According to DFT (r2SCAN), amorphous Ga₂O₃ containing an H_i defect (H sitting 1.60 Å from the Ga it is bonded to, first O neighbour of H at 2.52 Å, defect in the -1 charge state) (remark: a learned potential made the glass; this method's wavenumbers just missed their lab check) has a maximum harmonic vibrational wavenumber of H of 1754 cm^-1 and a q_Bader(H) of -0.45 e.
According to rev-vdW-DF2, the band of the O-H stretch of OH bonded to Ge (the higher in wavenumber of 2 such; one mode per cell) at the reacting site after the step O-H* + HfCl4 → O-HfCl3* + HCl on Ge(100)-(2×1):H,OH (one of each per dimer, OH at the same end of every dimer in a row) (1.3 nm² surface cell) (remark: the product may have lower forms) has a band position (harmonic approximation) of 3639 cm^-1.
At the B2GP-PLYP-D3(BJ)//ωB97X-D3(BJ) level, the gas-phase dissociative ionization e⁻ + Fe(dmbd)(CO)2 → Fe(dmbd)(CO)⁺ + CO + 2 e⁻ (dmbd: 2,3-dimethylbutadiene) (remark: not checked against measurements; a ground state's spin is unsure; spin-contaminated) shows a 0 K thermochemical limit for the reaction of 7.40 eV.
At the transition-state theory on r²SCAN+rVV10 level, the etch step (*NH)(*O)2SiF + HF(g) + NH3(g) → (*NH)(*O)SiF2 + *OH + NH3(g) (HF breaking the Si-O back bond, with NH3 as the proton's relay; NH in place of one of the site's O neighbours) on hydroxylated (101) face of α-cristobalite (SiO₂) bearing 4.9 Q³ silanols per nm² (cell area 1.63 nm²) (remark: this method missed its lab check on barriers; a barrierless path may exist; a lower adsorbed state, with the proton already passed, may exist; the products lie above the transition state; the saddle may be that of another motion) shows a log₁₀[k(25 °C)/s⁻¹] for reaction from the adsorbed complex of -6.9, a log₁₀[k(250 °C)/s⁻¹] for reaction from the adsorbed complex of 1.4 and a log₁₀[k(600 °C)/s⁻¹] for reaction from the adsorbed complex of 5.8.